LDA on r²SCAN+rVV10 geometries gives a free-standing (110) slab of polar orthorhombic (Pca21) ZrO2 with 8 cation layers (polar axis c, with 1 H2O taken up on each face per 37 Å² cell) (remark: the same calculation in r2SCAN+rVV10 missed its lab check) a γ_surf (mean of both faces, relative to the crystal and free H2O at 0 K) of 0.77 J m-2 and an E_ads per H2O on the clean slab (negative if exothermic) of -2.219 eV.
LDA on r²SCAN+rVV10 geometries gives a nonpolar o-phase (Pbcn) Hf0.5Zr0.5O2 (001) film with 6 layers of metal ions and vacuum on both sides (indexed on a 5.0 × 5.7 × 5.2 Å cell, Hf and Zr in alternate planes, bare) (remark: not checked against measurements) a γ_surf (mean of both faces) of 1.80 J m-2, an energy with respect to the bulk monoclinic (P21/c) phase of 722.7 meV per cation, a ΔE_bulk of the parent phase relative to the m-phase (P21/c) of 194.3 meV per cation and an absolute electrostatic potential energy difference between the vacuum regions on either side of the slab of 0.00 eV.
LDA on r²SCAN+rVV10 geometries predicts that a free-standing (100) film of 7 cation layers cut from polar orthorhombic (Pca21) HfO2 (polar axis c, bare) (remark: not checked against measurements) has a γ_surf (mean of both faces) of 1.91 J m-2, an energy with respect to the bulk monoclinic (P21/c) phase of 479.6 meV per cation, a ΔE_bulk of the parent phase relative to the m-phase (P21/c) of 48.6 meV per cation and an absolute electrostatic potential energy difference between the vacuum regions on either side of the slab of 0.01 eV.